## Ta3S2 [I4/mmm, No. 139]
r2SCAN+D4 results
crystal density: 11.46 g/cc
electronic DOS g(EF): 0.35 per eV per atom

## Ga2BiP [P-4m2, No. 115]
r2SCAN+rVV10 results
crystal density: 6.23 g/cc
ΔE vs. competing phases: 122 meV/atom
E_coh: 3.17 eV atom⁻¹
electronic DOS g(EF): 0.01 per eV per atom

## Hg2ZnTeSe2 [Cmc21, No. 36]
r2SCAN+rVV10 results
crystal density: 7.30 g/cc
ΔE vs. competing phases: 55 meV/atom
E_coh: 2.19 eV atom⁻¹

## geikielite (MgTiO3) [R-3, No. 148]
r²SCAN results
crystal density: 3.91 g/cc
ΔE vs. competing phases: -20 meV/atom
E_coh: 6.22 eV atom⁻¹
measured: density 3.896 g/cm³ (geikielite, rhombohedral, X-ray)

## Ir3Ge2 [Cmcm, No. 63]
r²SCAN results
crystal density: 16.09 g/cc
ΔE vs. competing phases: 82 meV/atom
E_coh: 6.01 eV atom⁻¹
electronic DOS g(EF): 0.30 per eV per atom

## SnSe3 [P21/m, No. 11]
rev-vdW-DF2 results
crystal density: 5.34 g/cc
ΔE vs. competing phases: 79 meV/atom
electronic DOS g(EF): 0.10 per eV per atom

## Mo3Zn3C [Fd-3m, No. 227]
r²SCAN results
crystal density: 9.10 g/cc
E_coh: 4.25 eV atom⁻¹
electronic DOS g(EF): 0.118 per eV per atom

## NbAl2 [P63/mmc]
r²SCAN results
crystal density: 5.17 g/cc
ΔE vs. competing phases: 94 meV/atom
E_coh: 4.90 eV atom⁻¹
electronic DOS g(EF): 0.59 per eV per atom

## Y3Ni2Al9 [Immm, No. 71]
r²SCAN results
crystal density: 4.14 g/cc
ΔE vs. competing phases: 53 meV/atom
E_coh: 4.41 eV atom⁻¹
electronic DOS g(EF): 0.37 per eV per atom

## BaMn3O6 [P21/c, No. 14]
r²SCAN results
crystal density: 5.17 g/cc
ΔE vs. competing phases: 26 meV/atom
E_coh: 5.20 eV atom⁻¹

## Hf2CdBi2 [I4/mmm, No. 139]
r²SCAN results
crystal density: 11.27 g/cc
E_coh: 3.73 eV atom⁻¹
electronic DOS g(EF): 0.621 per eV per atom

## K2Sc2B2TeO10 [P21/c, No. 14]
r²SCAN results
crystal density: 4.02 g/cc
ΔE vs. competing phases: 37 meV/atom
E_coh: 5.67 eV atom⁻¹